A (010)-oriented surface of Mg5Sn2 (space group Ibam) (14.1 Å thick) was studied in BLYP (remark: doubtful), where its electronic density of states near the Fermi level (within about 0.2 eV) equals 0.422 states/eV per atom.
Within HSE, a (110) surface slab of CaIn4Zn (≈13-Å-thick layer with the outermost Ca substituted by Li, indices in the ordered crystal's lattice basis) is found to have an electronic density of states near the Fermi level (within about 0.2 eV) of 0.312 states/eV per atom.
The (10-10) surface of PdNiIn3 (space group P-3m1) (15.4 Å film) was studied in GGA-PBEsol, where its electronic density of states near the Fermi level (within about 0.2 eV) equals 0.408 states/eV per atom.
Within HISS, a (110) surface slab of Au3SbSn2 (≈13-Å-thick layer with the outermost Sn substituted by Ge, indices in the ordered crystal's lattice basis) (remark: doubtful) is found to have an electronic density of states near the Fermi level (within about 0.2 eV) of 0.337 states/eV per atom.
AlRu4Ti3 (space group I4/mmm) was studied in r²SCAN+D3(BJ)-ATM, where its electronic density of states near the Fermi level (within about 0.2 eV) equals 0.358 states/eV per atom.
A (101)-oriented surface of CuGa4Pt (space group P4/mmm) (10.1 Å thick) was studied in GGA-PBEsol, where its electronic density of states near the Fermi level (within about 0.2 eV) equals 0.404 states/eV per atom.
The (010) surface of HfZr3S6 (space group C2/m) (10.7 Å film) was studied in GGA-PBEsol, where its electronic density of states near the Fermi level (within about 0.2 eV) equals 0.454 states/eV per atom.
A (10-10)-oriented surface of GaLaNi2 (space group P63/mmc) (7.2 Å thick) was studied in r²SCAN+rVV10 (remark: doubtful), where its electronic density of states near the Fermi level (within about 0.2 eV) equals 0.618 states/eV per atom.
The (10-10) surface of Sc3Pd2Ni (space group P-3m1) (11.8 Å film) was studied in HSE, where its electronic density of states near the Fermi level (within about 0.2 eV) equals 0.544 states/eV per atom.
Within HSE, a (0001) film of TaRu3 (about 9 Å thick) is found to have an electronic density of states near the Fermi level (within about 0.2 eV) of 0.685 states/eV per atom.
A (001)-oriented surface of Sc2Y3 (space group C2/c) (12.4 Å thick) was studied in GGA-PBEsol, where its electronic density of states near the Fermi level (within about 0.2 eV) equals 1.885 states/eV per atom.
A (11-20)-oriented surface of Co3Fe3Ni (space group R3m) (3.7 Å thick) was studied in GGA-PBEsol, where its electronic density of states near the Fermi level (within about 0.2 eV) equals 1.113 states/eV per atom, its DOS spin polarization near EF equals -72.15 % and its largest single-site spin moment (m_max) equals 2.952 Bohr magnetons.
A (100)-oriented surface of BaGa6Mg2 (space group Immm) (4.3 Å thick) was studied in AM05, where its electronic density of states near the Fermi level (within about 0.2 eV) equals 0.304 states/eV per atom.
A (10-10)-oriented surface of Ca2Cu3Zn (space group P63/mmc) (9.2 Å thick) was studied in GGA-PBEsol (remark: doubtful), where its electronic density of states near the Fermi level (within about 0.2 eV) equals 0.541 states/eV per atom.
Within HSE, SrAuP (space group P-6m2) is found to have an electronic density of states near the Fermi level (within about 0.2 eV) of 0.095 states/eV per atom.
A (100) film of Ir4Al (about 9 Å thick ({310} on the underlying cubic axes)) was studied in HSE12s, where its electronic density of states near the Fermi level (within about 0.2 eV) equals 0.528 states/eV per atom.
Experimentally, Co2Se2Tl (I4/mmm) has an ordered moment of 0.46 μB (for Co, incommensurate helical structure, moments in ab-plane, neutron diffraction). Within HSE, Co2Se2Tl (space group I4/mmm) is found to have an electronic density of states near the Fermi level (within about 0.2 eV) of 0.257 states/eV per atom, a DOS spin polarization near EF of 2.72 % and a largest single-site spin moment (m_max) of 2.176 Bohr magnetons.
A (100)-oriented surface of AuBi2In6 (space group P2/m) (13.4 Å thick) was studied in WC, where its electronic density of states near the Fermi level (within about 0.2 eV) equals 0.449 states/eV per atom.
A (101)-oriented surface of BaCaSr4 (space group P4/mmm) (13.3 Å thick) was studied in r²SCAN+SOC, where its electronic density of states near the Fermi level (within about 0.2 eV) equals 1.464 states/eV per atom.
A (100)-oriented surface of Al5CoCu4 (space group C2/m) (5.0 Å thick) was studied in r²SCAN, where its electronic density of states near the Fermi level (within about 0.2 eV) equals 0.502 states/eV per atom.
A (110) film of Ru2Co2NiSi10 (about 9 Å thick (on the ordered crystal's own axes), with V for the outermost Co) was studied in vdW-DF, where its electronic density of states near the Fermi level (within about 0.2 eV) equals 0.416 states/eV per atom, its DOS spin polarization near EF equals 11.65 % and its largest single-site spin moment (m_max) equals 1.553 Bohr magnetons.
Within r²SCAN, a (110)-oriented surface of Mo8Nb (space group I4/mmm) (20.0 Å thick) is found to have an electronic density of states near the Fermi level (within about 0.2 eV) of 0.644 states/eV per atom.
Within r²SCAN, Heusler ScPd2Al (space group Fm-3m) is found to have an electronic density of states near the Fermi level (within about 0.2 eV) of 0.452 states/eV per atom and a mean Fermi velocity ⟨vF⟩ of 6.748 10⁵ m/s.
TaTe2 (space group R3m) was studied in r²SCAN+D3(BJ), where its electronic density of states near the Fermi level (within about 0.2 eV) equals 0.857 states/eV per atom and its mean Fermi velocity ⟨vF⟩ equals 2.758 10⁵ m/s.
A (100)-oriented surface of Mn2NPY (space group Cmcm) (7.1 Å thick) was studied in r²SCAN+rVV10, where its electronic density of states near the Fermi level (within about 0.2 eV) equals 0.479 states/eV per atom, its DOS spin polarization near EF equals -8.88 % and its largest single-site spin moment (m_max) equals 3.163 Bohr magnetons.
Within r²SCAN+SOC, Ga3Ge2PtSc2Y (space group Amm2) is found to have an electronic density of states near the Fermi level (within about 0.2 eV) of 0.435 states/eV per atom.
Within r²SCAN+SOC, a (110)-oriented surface of Al4PtRh3 (space group P4/mmm) (10.4 Å thick) is found to have an electronic density of states near the Fermi level (within about 0.2 eV) of 0.360 states/eV per atom.
A (010)-oriented surface of CoCrP2 (space group P21/m) (10.7 Å thick) was studied in LDA, where its electronic density of states near the Fermi level (within about 0.2 eV) equals 0.809 states/eV per atom, its DOS spin polarization near EF equals 3.43 % and its largest single-site spin moment (m_max) equals 1.176 Bohr magnetons.
Within HSE, Ni2PtZn3Zr3 (space group P-62m) is found to have an electronic density of states near the Fermi level (within about 0.2 eV) of 0.536 states/eV per atom.
A (100)-oriented surface of AuScY2 (space group Imm2) (3.6 Å thick) was studied in SCAN+rVV10, where its electronic density of states near the Fermi level (within about 0.2 eV) equals 1.809 states/eV per atom.
Within HSE, a (311) surface slab of purple plague (with a thickness of about 13 Å) is found to have an electronic density of states near the Fermi level (within about 0.2 eV) of 0.369 states/eV per atom.
Within HISS+SOC, a (010)-oriented surface of LaRuSi2 (space group P21/m) (6.1 Å thick) is found to have an electronic density of states near the Fermi level (within about 0.2 eV) of 0.259 states/eV per atom.